Calculated properties

rock-salt HfN (space group Fm$\bar{3}$m), (001) slab, 9.0 Å film
functional: PBEsol
mean distance to the nearest neighbour: 2.172 Å
distance between the film's outermost nuclei: 6.819 Å
shortest distance between two atoms: 2.097 Å